Relaxed structures from a DFT study of the asymmetric 38.8° grain boundary (-8 -11 10)/(16 -5 -2) (Σ95) in fcc Cu

They can include metastable forms and reference structures, such as a clean host or a free molecule. Learned potentials proposed many of the starting structures, and made any amorphous part.

A form of the boundary (Cu295), relaxed in r2SCAN:
295
Lattice="6.6894 0 0.0021 -2.8669 16.133 -0.002 -1.4916 7.4195 31.8045" pbc="T T T"
Cu 4.543 0.409 0.061
Cu 0.243 1.224 0.178
Cu 2.64 2.041 0.284
Cu 5.029 2.866 0.413
Cu 0.73 3.676 0.515
Cu 3.126 4.506 0.615
Cu 5.505 5.329 0.729
Cu 1.208 6.144 0.816
Cu 3.598 6.973 0.919
Cu -0.716 7.791 1.013
Cu 1.667 8.615 1.094
Cu 4.048 9.445 1.196
Cu -0.256 10.263 1.286
Cu 2.132 11.099 1.384
Cu 4.517 11.915 1.489
Cu 0.224 12.736 1.602
Cu 2.619 13.565 1.726
Cu -1.679 14.37 1.833
Cu 0.714 15.193 1.958
Cu 3.106 16.011 2.085
Cu 1.681 0.692 2.185
Cu 4.072 1.503 2.309
Cu -0.24 2.326 2.432
Cu 2.167 3.147 2.504
Cu 4.543 3.972 2.649
Cu 0.238 4.783 2.73
Cu 2.649 5.61 2.825
Cu 5.029 6.434 2.97
Cu 0.728 7.234 3.022
Cu 3.107 8.066 3.117
Cu -1.211 8.896 3.208
Cu 1.187 9.723 3.269
Cu 3.556 10.56 3.397
Cu -0.738 11.373 3.476
Cu 1.669 12.213 3.605
Cu 4.051 13.021 3.736
Cu -0.237 13.836 3.84
Cu 2.143 14.673 3.989
Cu -2.143 15.472 4.071
Cu 0.245 16.286 4.222
Cu 1.206 1.809 4.402
Cu 2.613 17.115 4.371
Cu 3.599 2.578 4.531
Cu 5.923 3.43 4.67
Cu 1.675 4.274 4.69
Cu 4.079 5.099 4.899
Cu -0.215 5.867 4.991
Cu 2.176 6.674 5.058
Cu 4.514 7.546 5.203
Cu 0.254 8.355 5.163
Cu 2.638 9.165 5.278
Cu -1.716 10.016 5.373
Cu 0.722 10.849 5.427
Cu 3.108 11.672 5.65
Cu -1.167 12.469 5.701
Cu 1.222 13.292 5.862
Cu 3.57 14.128 5.969
Cu -0.68 14.934 6.09
Cu 1.667 15.788 6.334
Cu -2.613 16.59 6.254
Cu 0.684 3.022 6.539
Cu -0.267 17.377 6.474
Cu 3.07 3.662 6.605
Cu 5.053 2.059 7.033
Cu 5.484 4.578 6.976
Cu 1.248 5.344 7.126
Cu -0.708 7.067 7.084
Cu 1.743 7.784 7.164
Cu -0.265 9.547 7.239
Cu 3.618 6.193 7.359
Cu 2.108 10.206 7.393
Cu 4.127 8.701 7.546
Cu 4.63 11.165 7.612
Cu 0.354 11.848 7.734
Cu -1.65 13.566 7.855
Cu 2.741 12.709 8.007
Cu 0.836 14.195 8.124
Cu 3.33 15.302 8.181
Cu -2.201 17.731 8.338
Cu -0.88 15.747 8.482
Cu 3.704 4.093 8.745
Cu 0.321 17.814 8.79
Cu 0.303 8.213 9.009
Cu -0.31 5.807 9.061
Cu 5.979 3.409 9.198
Cu 2.681 8.103 9.446
Cu 3.17 10.545 9.391
Cu 2.129 5.717 9.594
Cu 2.526 17.131 9.619
Cu -1.126 10.1 9.727
Cu -0.749 12.549 9.719
Cu 1.664 3.228 9.987
Cu 4.97 7.653 10.131
Cu 2.068 14.686 10.083
Cu 1.623 12.261 10.21
Cu -2.185 14.41 10.457
Cu -1.723 16.856 10.464
Cu 4.54 5.271 10.589
Cu 1.209 9.785 10.642
Cu 4.05 2.796 10.823
Cu 0.621 16.454 11.031
Cu 0.74 7.236 11.055
Cu 4.053 11.931 11.083
Cu 0.226 4.83 11.238
Cu 3.63 9.393 11.422
Cu 0.165 13.992 11.434
Cu -3.144 18.559 11.514
Cu 3.105 6.969 11.681
Cu -0.247 11.471 11.806
Cu 2.595 4.534 11.937
Cu 3.05 16.077 11.852
Cu -0.706 9.032 12.067
Cu 2.6 13.609 12.192
Cu -0.748 18.206 12.274
Cu -1.203 6.595 12.443
Cu 2.147 11.154 12.499
Cu -1.252 15.706 12.584
Cu 4.996 4.13 12.749
Cu 1.678 8.681 12.871
Cu -1.707 13.272 12.901
Cu 1.629 17.802 13.011
Cu 1.194 6.202 13.211
Cu 4.538 10.777 13.283
Cu 1.136 15.348 13.308
Cu 0.692 3.764 13.465
Cu 4.071 8.313 13.618
Cu 0.684 12.876 13.666
Cu -2.673 17.445 13.744
Cu 3.573 5.858 13.906
Cu 0.234 10.402 14.015
Cu 3.532 14.982 14.08
Cu 3.073 3.409 14.185
Cu -0.238 7.951 14.338
Cu 3.081 12.51 14.413
Cu -0.287 17.075 14.489
Cu -0.729 5.49 14.656
Cu 2.621 10.05 14.751
Cu -0.762 14.609 14.819
Cu 2.598 19.16 14.943
Cu 2.153 7.581 15.092
Cu -1.221 12.147 15.152
Cu 2.1 16.702 15.235
Cu 1.665 5.113 15.406
Cu -1.676 9.677 15.506
Cu 1.625 14.243 15.554
Cu -1.705 18.796 15.68
Cu 4.541 7.208 15.832
Cu 1.171 11.775 15.903
Cu -2.2 16.342 15.973
Cu 4.046 4.755 16.126
Cu 0.716 9.308 16.252
Cu 4.017 13.874 16.3
Cu 0.676 18.437 16.4
Cu 0.242 6.848 16.571
Cu 3.562 11.403 16.654
Cu 0.188 15.969 16.713
Cu -0.257 4.39 16.863
Cu 3.103 8.941 16.987
Cu -0.28 13.5 17.054
Cu 3.07 18.061 17.149
Cu 2.628 6.475 17.316
Cu -0.74 11.04 17.393
Cu 2.579 15.599 17.468
Cu -0.732 20.142 17.621
Cu -1.191 8.568 17.726
Cu 2.107 13.148 17.79
Cu -1.231 17.692 17.899
Cu 5.014 6.105 18.062
Cu 1.657 10.675 18.139
Cu -1.73 15.237 18.187
Cu 1.649 19.786 18.34
Cu 1.205 8.202 18.498
Cu -2.197 12.774 18.522
Cu 1.147 17.349 18.594
Cu 0.712 5.749 18.795
Cu 4.048 10.278 18.905
Cu 0.663 14.869 18.934
Cu -2.655 19.421 19.056
Cu 3.593 7.844 19.221
Cu 0.194 12.396 19.306
Cu 3.544 16.956 19.362
Cu 3.089 5.344 19.531
Cu -0.259 9.941 19.614
Cu 3.047 14.518 19.739
Cu -0.253 19.017 19.868
Cu -0.709 7.473 19.953
Cu 2.588 12.079 19.999
Cu -0.764 16.582 20.125
Cu 5.485 4.991 20.292
Cu 2.176 9.558 20.372
Cu -1.289 14.158 20.383
Cu 2.115 18.721 20.567
Cu -1.712 11.619 20.722
Cu 1.72 7.096 20.775
Cu 1.601 16.314 20.75
Cu -1.709 20.755 20.982
Cu 1.132 13.766 21.164
Cu -2.199 18.28 21.216
Cu 4.064 6.694 21.341
Cu 4.526 9.14 21.349
Cu 0.718 11.29 21.595
Cu 0.273 8.864 21.723
Cu -2.629 15.898 21.674
Cu 0.677 20.322 21.819
Cu 3.09 11.001 22.086
Cu 3.467 13.451 22.078
Cu -0.185 6.419 22.186
Cu 0.212 17.833 22.211
Cu -0.829 13.006 22.414
Cu -0.34 15.448 22.359
Cu -3.638 20.142 22.607
Cu 2.651 17.743 22.744
Cu 2.038 15.337 22.797
Cu 2.02 5.737 23.015
Cu -1.363 19.457 23.06
Cu 3.221 7.804 23.323
Cu 4.542 5.819 23.467
Cu -0.989 8.248 23.624
Cu 1.505 9.356 23.681
Cu -0.4 10.841 23.798
Cu 3.991 9.984 23.951
Cu 1.987 11.702 24.071
Cu -2.289 12.385 24.193
Cu -1.786 14.849 24.26
Cu 0.233 13.344 24.412
Cu -1.276 17.357 24.446
Cu 2.606 14.003 24.567
Cu 0.598 15.766 24.642
Cu 3.049 16.483 24.722
Cu 1.093 18.206 24.68
Cu -3.143 18.972 24.83
Cu -2.712 21.491 24.772
Cu -0.729 19.889 25.201
Cu 2.608 6.174 25.331
Cu 1.657 20.529 25.267
Cu 0.674 7.763 25.471
Cu 4.954 6.96 25.551
Cu 3.021 8.617 25.715
Cu -1.229 9.422 25.837
Cu 1.119 10.259 25.944
Cu 3.508 11.082 26.105
Cu -0.767 11.879 26.155
Cu 1.619 12.701 26.378
Cu 4.057 13.534 26.432
Cu -0.297 14.385 26.527
Cu 2.087 15.196 26.642
Cu -2.173 16.004 26.603
Cu 0.165 16.877 26.747
Cu 2.556 17.684 26.815
Cu -1.738 18.452 26.907
Cu 0.666 19.277 27.115
Cu -3.582 20.121 27.136
Cu -1.258 20.972 27.274
Cu -0.272 6.436 27.435
Cu 1.135 21.741 27.403
Cu 2.096 7.264 27.583
Cu 4.484 8.079 27.734
Cu 0.198 8.877 27.816
Cu 2.578 9.715 27.965
Cu -1.71 10.53 28.069
Cu 0.672 11.337 28.2
Cu 3.079 12.177 28.33
Cu -1.215 12.991 28.409
Cu 1.154 13.827 28.536
Cu 3.552 14.655 28.598
Cu -0.766 15.484 28.689
Cu 1.613 16.317 28.783
Cu -2.688 17.116 28.836
Cu -0.308 17.94 28.98
Cu 2.103 18.768 29.076
Cu -2.202 19.578 29.156
Cu 0.174 20.403 29.301
Cu 2.581 21.225 29.374
Cu -1.731 22.047 29.497
Cu 0.66 22.858 29.621
Cu -0.765 7.54 29.721
Cu 1.627 8.358 29.848
Cu 4.02 9.181 29.973
Cu -0.278 9.986 30.079
Cu 2.117 10.815 30.203
Cu -2.176 11.636 30.316
Cu 0.209 12.451 30.421
Cu 2.597 13.287 30.519
Cu -1.707 14.105 30.609
Cu 0.674 14.935 30.711
Cu 3.057 15.759 30.793
Cu -1.257 16.577 30.887
Cu 1.133 17.407 30.989
Cu -3.164 18.221 31.077
Cu -0.785 19.045 31.191
Cu 1.611 19.874 31.29
Cu -2.688 20.684 31.393
Cu -0.299 21.509 31.521
Cu 2.098 22.327 31.627
Cu -2.202 23.141 31.745

A form of the boundary (Cu308), relaxed in r2SCAN:
308
Lattice="6.6894 0 -0.0027 -2.8669 16.133 0.0011 -2.7099 0.6476 33.1832" pbc="T T T"
Cu 3.345 0 0
Cu 5.734 0.82 0.1
Cu 1.436 1.645 0.217
Cu 3.824 2.46 0.319
Cu -0.477 3.285 0.416
Cu 1.907 4.107 0.53
Cu 4.296 4.925 0.626
Cu -0.003 5.753 0.73
Cu 2.381 6.566 0.84
Cu 4.775 7.389 0.953
Cu 0.483 8.209 1.058
Cu 2.874 9.021 1.178
Cu -1.432 9.845 1.281
Cu 0.959 10.665 1.384
Cu 3.348 11.485 1.486
Cu -0.955 12.311 1.597
Cu 1.428 13.128 1.689
Cu 3.819 13.952 1.796
Cu -0.485 14.779 1.913
Cu 1.91 15.594 2
Cu 0.475 0.287 2.116
Cu 2.865 1.107 2.235
Cu 5.264 1.925 2.322
Cu 0.957 2.74 2.442
Cu 3.335 3.565 2.543
Cu -0.954 4.392 2.621
Cu 1.416 5.21 2.753
Cu 3.809 6.028 2.843
Cu -0.477 6.862 2.959
Cu 1.917 7.661 3.079
Cu 4.308 8.481 3.21
Cu -0.003 9.298 3.287
Cu 2.399 10.117 3.392
Cu -1.909 10.946 3.507
Cu 0.48 11.758 3.607
Cu 2.866 12.583 3.69
Cu -1.44 13.41 3.818
Cu 0.948 14.237 3.901
Cu 3.349 15.065 4.007
Cu -0.969 15.896 4.141
Cu 4.311 0.569 4.213
Cu 0.009 1.386 4.366
Cu 2.376 2.223 4.495
Cu 4.792 3.045 4.51
Cu 0.485 3.817 4.652
Cu 2.805 4.676 4.752
Cu 5.253 5.52 4.805
Cu 0.947 6.327 4.995
Cu 3.359 7.112 5.107
Cu -0.958 7.928 5.256
Cu 1.409 8.764 5.281
Cu 3.845 9.599 5.437
Cu -0.472 10.369 5.507
Cu 1.936 11.193 5.601
Cu -2.409 12.036 5.737
Cu 0.011 12.857 5.808
Cu 2.424 13.704 5.857
Cu -1.894 14.498 6.028
Cu 0.466 15.375 6.093
Cu 2.917 16.184 6.253
Cu 3.857 1.714 6.369
Cu 1.453 0.897 6.46
Cu -0.482 2.475 6.615
Cu 4.246 4.252 6.604
Cu -0.043 4.876 6.742
Cu 2.37 5.837 7.034
Cu 1.971 3.309 7.16
Cu 4.811 6.525 7.227
Cu 2.781 8.3 7.205
Cu 0.463 7.427 7.339
Cu -1.506 8.931 7.534
Cu 0.973 9.905 7.566
Cu -1.002 11.381 7.639
Cu 1.572 12.365 7.701
Cu 3.353 10.604 7.843
Cu -2.741 13.04 8.033
Cu -0.35 13.97 8.022
Cu 1.924 14.817 7.969
Cu -2.208 15.456 8.249
Cu 3.149 0.491 8.31
Cu 4.359 2.901 8.429
Cu 5.645 0.862 8.73
Cu 0.694 5.453 8.827
Cu 0.13 3.025 8.92
Cu 3.494 7.301 9.135
Cu 3.028 4.86 9.223
Cu -0.386 9.661 9.543
Cu 0.119 12.101 9.523
Cu -0.804 7.205 9.611
Cu 2.387 2.472 9.709
Cu 2.074 9.268 9.901
Cu 2.503 11.754 9.905
Cu 2.967 14.212 9.895
Cu -1.341 4.689 10.041
Cu -1.056 16.249 10.196
Cu -1.378 13.83 10.323
Cu 1.577 6.821 10.543
Cu 4.831 2.218 10.598
Cu -1.896 11.325 10.561
Cu 1.397 15.936 10.639
Cu 1.066 4.296 10.893
Cu -2.307 8.846 10.871
Cu 0.475 1.877 11.197
Cu 1.047 13.486 11.187
Cu 3.944 6.361 11.277
Cu 0.63 10.899 11.469
Cu 3.413 3.957 11.583
Cu -2.866 15.568 11.621
Cu 0.11 8.493 11.652
Cu -0.376 6.063 11.944
Cu 3.443 13.019 11.913
Cu 2.888 1.486 11.968
Cu 2.972 10.564 12.091
Cu -0.433 15.149 12.299
Cu -0.889 3.625 12.363
Cu 2.489 8.162 12.381
Cu -0.867 12.66 12.537
Cu 5.279 1.125 12.727
Cu 1.999 5.693 12.761
Cu -1.353 10.208 12.822
Cu 1.958 14.806 13.022
Cu 1.495 3.232 13.107
Cu -1.822 7.771 13.151
Cu 1.525 12.294 13.344
Cu 0.998 0.768 13.445
Cu 4.382 5.326 13.505
Cu 1.05 9.833 13.638
Cu 3.876 2.868 13.831
Cu -2.319 14.398 13.774
Cu 0.56 7.408 13.903
Cu -2.771 11.917 14.073
Cu 3.389 0.385 14.188
Cu 0.072 4.972 14.235
Cu 3.43 9.484 14.347
Cu 0.068 14.025 14.491
Cu -0.419 2.502 14.583
Cu 2.942 7.055 14.649
Cu -0.399 11.563 14.783
Cu -3.761 16.143 14.921
Cu 2.458 4.598 14.989
Cu -0.882 9.124 15.085
Cu 2.463 13.663 15.228
Cu 1.974 2.126 15.324
Cu -1.36 6.684 15.403
Cu 1.994 11.196 15.55
Cu -1.844 4.225 15.732
Cu -1.369 15.771 15.651
Cu 1.511 8.748 15.856
Cu -1.834 13.288 15.975
Cu 4.368 1.756 16.054
Cu 1.026 6.314 16.157
Cu -2.31 10.826 16.294
Cu 1.027 15.396 16.386
Cu 0.545 3.863 16.472
Cu 3.894 8.39 16.588
Cu 0.555 12.917 16.71
Cu 0.072 1.385 16.796
Cu 3.409 5.954 16.888
Cu 0.074 10.466 17.025
Cu -3.268 15.025 17.128
Cu 2.933 3.492 17.207
Cu -0.411 8.032 17.326
Cu 2.468 1.009 17.531
Cu 2.943 12.555 17.451
Cu -0.895 5.584 17.632
Cu 2.459 10.096 17.779
Cu -0.874 14.654 17.858
Cu -1.364 3.117 17.954
Cu 1.982 7.657 18.097
Cu -1.359 12.182 18.193
Cu 4.86 0.637 18.261
Cu 1.499 5.217 18.399
Cu -1.843 9.725 18.533
Cu 1.518 14.278 18.599
Cu 1.031 2.756 18.692
Cu -2.331 7.296 18.835
Cu 1.027 11.808 18.947
Cu -2.29 16.396 18.994
Cu 3.871 4.863 19.109
Cu 0.539 9.372 19.279
Cu 3.418 2.382 19.408
Cu -2.777 13.912 19.351
Cu 0.049 6.947 19.544
Cu -3.282 11.454 19.677
Cu 0.101 16.013 19.737
Cu -0.425 4.486 19.838
Cu 2.921 9.01 20.031
Cu -0.396 13.549 20.075
Cu -0.859 1.975 20.16
Cu 2.452 6.572 20.36
Cu -0.9 11.087 20.421
Cu -4.18 15.656 20.455
Cu 1.967 4.12 20.645
Cu -1.39 8.618 20.801
Cu 1.989 13.155 20.819
Cu 1.532 1.632 20.883
Cu -1.872 6.216 21.091
Cu 1.475 10.718 21.238
Cu -1.788 15.295 21.214
Cu 4.345 3.761 21.267
Cu 0.99 8.288 21.53
Cu 3.965 1.213 21.561
Cu -2.314 12.824 21.599
Cu 0.47 5.882 21.713
Cu -2.845 10.42 21.905
Cu 0.052 3.295 21.995
Cu 0.624 14.904 21.986
Cu 3.407 7.934 22.311
Cu 0.033 12.485 22.289
Cu -0.298 0.845 22.543
Cu 2.995 5.455 22.621
Cu -0.477 9.959 22.639
Cu -3.731 14.562 22.584
Cu 2.477 2.951 22.859
Cu 2.156 0.531 22.986
Cu 2.441 12.091 23.141
Cu -1.867 2.569 23.287
Cu -1.403 5.027 23.277
Cu -0.975 7.513 23.281
Cu -1.287 14.309 23.473
Cu 1.485 7.119 23.639
Cu 1.904 9.576 23.571
Cu 0.98 4.68 23.659
Cu -2.395 9.479 24.048
Cu -1.928 11.921 23.96
Cu 0.969 13.756 24.262
Cu 0.405 11.327 24.355
Cu -4.546 15.918 24.452
Cu -3.259 13.879 24.753
Cu 3.307 1.324 24.933
Cu -2.05 16.29 24.873
Cu 3.841 3.74 25.149
Cu -0.824 1.963 25.213
Cu 1.449 2.81 25.16
Cu -2.253 6.176 25.339
Cu -0.472 4.415 25.481
Cu 2.101 5.399 25.543
Cu 0.127 6.876 25.616
Cu 2.605 7.85 25.649
Cu 0.637 9.354 25.843
Cu -1.681 8.481 25.977
Cu -3.712 10.255 25.955
Cu -0.871 13.472 26.022
Cu -1.271 10.944 26.148
Cu 1.143 11.905 26.44
Cu -3.146 12.529 26.578
Cu 1.582 14.306 26.567
Cu -0.354 15.883 26.722
Cu -2.757 15.066 26.813
Cu -1.817 0.596 26.929
Cu 0.633 1.406 27.089
Cu 2.993 2.282 27.155
Cu -1.324 3.076 27.325
Cu 1.089 3.923 27.374
Cu 3.508 4.745 27.446
Cu -0.836 5.587 27.581
Cu 1.572 6.412 27.675
Cu -2.746 7.182 27.745
Cu -0.31 8.017 27.901
Cu 2.058 8.852 27.926
Cu -2.259 9.668 28.075
Cu 0.153 10.453 28.187
Cu -4.153 11.261 28.377
Cu -1.706 12.104 28.43
Cu 0.614 12.963 28.53
Cu -3.693 13.735 28.672
Cu -1.277 14.558 28.688
Cu 1.091 15.394 28.816
Cu 2.068 0.884 29.041
Cu -3.212 16.211 28.969
Cu -2.25 1.716 29.176
Cu 0.152 2.543 29.281
Cu 2.539 3.37 29.364
Cu -1.767 4.198 29.492
Cu 0.619 5.022 29.575
Cu 3.008 5.834 29.675
Cu -1.299 6.664 29.79
Cu 1.102 7.482 29.895
Cu -3.208 8.3 29.972
Cu -0.817 9.12 30.103
Cu 1.576 9.919 30.223
Cu -2.71 10.753 30.339
Cu -0.317 11.57 30.429
Cu 2.053 12.389 30.561
Cu -2.235 13.215 30.64
Cu 0.142 14.04 30.74
Cu -4.164 14.855 30.86
Cu -1.765 15.673 30.947
Cu 0.624 16.493 31.066
Cu -0.81 1.186 31.182
Cu 1.584 2.002 31.269
Cu -2.72 2.828 31.386
Cu -0.329 3.652 31.493
Cu 2.054 4.47 31.585
Cu -2.249 5.295 31.696
Cu 0.141 6.115 31.798
Cu 2.531 6.936 31.902
Cu -1.774 7.759 32.004
Cu 0.617 8.571 32.124
Cu -3.676 9.391 32.229
Cu -1.281 10.215 32.342
Cu 1.102 11.027 32.452
Cu -3.197 11.856 32.556
Cu -0.807 12.673 32.653
Cu 1.576 13.495 32.766
Cu -2.725 14.32 32.863
Cu -0.337 15.136 32.965
Cu -4.635 15.96 33.082
